r²SCAN run on CsCl-type ThBi, (110) facet finished: γ_surf = 0.68 J/m^2
r2SCAN+rVV10 run on tetragonal CaTi₂Ir₂ (I4/mmm), (101) facet finished: γ_surf = 1.91 J/m^2
r2SCAN+rVV10 run on LaSc3Se6 (P21/m), (10-1) surface finished: γ_surf = 0.77 J/m^2
r²SCAN run on tetragonal LaMg₈Al₄ (I4/mmm), (210) facet finished: γ_surf = 0.82 J/m^2
r2SCAN+U+rVV10 run on triclinic LaNi₂AsO₆ (P1), (110) facet finished: γ_surf = 1.21 J/m^2
r²SCAN run on rhombohedral PdCu₆ (R3̄m), (101̄0) facet finished: γ_surf = 1.66 J/m^2
r2SCAN+rVV10 run on β-MoB (Cmcm), (111) surface finished: γ_surf = 2.98 J/m^2
r²SCAN run on NbAuAl2 (P4/mmm), (103) surface finished: γ_surf = 1.22 J/m^2
r2SCAN+rVV10 run on orthorhombic Ba₂Sc₂O₅ (Pbam), (100) facet finished: γ_surf = 1.12 J/m^2
r²SCAN run on Ti3NbAl2 (P-3m1), (10-10) surface finished: γ_surf = 2.33 J/m^2
r2SCAN+rVV10 run on rhombohedral Sc₂MgO (R3̄m), (101̄1) facet finished: γ_surf = 1.42 J/m^2
r²SCAN run on anti-ThCr2Si2-type La₂BiO₂, (102) facet finished: γ_surf = 0.72 J/m^2
r²SCAN run on rhombohedral Nb₂W₃Mo₂ (R3̄m), (101̄4) facet finished: γ_surf = 3.30 J/m^2
r²SCAN run on orthorhombic Ce₅Zr₃O₁₆ (C222), (221) facet finished: γ_surf = 0.98 J/m^2
r2SCAN+rVV10 run on monoclinic ordered In₀.₉₃₇₅Ga₀.₀₆₂₅Sb (Cm), (043) facet finished: γ_surf = 0.50 J/m^2
r2SCAN+rVV10 run on As4S4 (C2/c), (11-1) surface finished: γ_surf = 0.16 J/m^2
r²SCAN run on Fe6NiGaN2 (Fm-3m), (210) surface finished: γ_surf = 1.62 J/m^2
r²SCAN run on orthorhombic NbWMo (Fmm2), (010) facet finished: γ_surf = 2.95 J/m^2
r2SCAN+rVV10 run on kesterite-type Ag₂ZnGeS₄, (110) facet finished: γ_surf = 0.71 J/m^2
GGA-PBEsol run on cubic mercury pyroantimonate (Fd3̄m), (210) facet finished: γ_surf = 1.33 J/m^2
r²SCAN run on monoclinic BaCrTeO₆ (C2), (021) facet (remark: may be polar) finished: γ_surf = 0.63 J/m^2
r²SCAN run on Ba3Ag4Sn4 (Immm), (011) surface finished: γ_surf = 0.63 J/m^2
r²SCAN run on Cu2SnSeS2 (Cmc21), (100) surface finished: γ_surf = 0.31 J/m^2
r²SCAN run on antiperovskite Sc₃AlC, (310) facet finished: γ_surf = 1.90 J/m^2
r²SCAN run on hexagonal Pr₂CuGa₃ (P6/mmm), (112̄1) facet finished: γ_surf = 1.13 J/m^2
r2SCAN+rVV10 run on tetragonal Cu₂InBSe₄ (I4̄), (101) facet finished: γ_surf = 0.47 J/m^2
r²SCAN run on cubic MoZn₇ (Fm3̄m), (110) facet finished: γ_surf = 1.36 J/m^2
r2SCAN+rVV10 run on KSrTa2O6 (P4/mmm), (210) surface finished: γ_surf = 1.52 J/m^2
r²SCAN run on rhombohedral GaGeSe (R3̄m), (0001) facet finished: γ_surf = 0.03 J/m^2
r²SCAN run on ThNi2Ge2 (I4/mmm), (102) surface, no spin finished: γ_surf = 1.39 J/m^2
r²SCAN run on hexagonal HfTi₂ (P6/mmm), (213̄0) facet finished: γ_surf = 2.22 J/m^2
r²SCAN run on monoclinic Li₂Mg₆Al (C2/m), (010) facet finished: γ_surf = 0.68 J/m^2